r2SCAN run on Mn2NF [Cm] finished: ΔHf = -1.29 eV/atom
r²SCAN+U run on K2Mn2V9O17 [P21/m] finished: ΔHf = -2.40 eV/atom
r2SCAN run on Sc3NiGa3Si2 [No. 189] finished: ΔHf = -0.71 eV/atom
r²SCAN+U run on KCrTiF6 [No. 99] finished: ΔHf = -3.24 eV/atom
r2SCAN run on V5Fe8Al3 [No. 221] finished: ΔHf = -0.18 eV/atom
r2SCAN run on Sr2HgO3 [No. 38] finished: ΔHf = -2.17 eV/atom
r2SCAN run on GdPt [No. 141] finished: ΔHf = -1.25 eV/atom [observed: GdPt (phase not stated): formation enthalpy -218.6 kJ/mol (298 K, high temperature calorimetry)]
r2SCAN run on Sr4MnO5 [No. 63] finished: ΔHf = -2.73 eV/atom
r2SCAN run on BaUO3 [No. 221] finished: ΔHf = -3.36 eV/atom [observed: formation enthalpy -1690 kJ/mol (cubic, 298.15 K, derived from samples BaUO3.20 and BaUO3.06, solution calorimetry)]
r²SCANh run on BeTiN2 [No. 156] finished: ΔHf = -1.46 eV/atom
r²SCAN+U run on RuVO2F6 [P21] finished: ΔHf = -2.21 eV/atom
r2SCAN run on NiSiSe [No. 198] finished: ΔHf = -0.29 eV/atom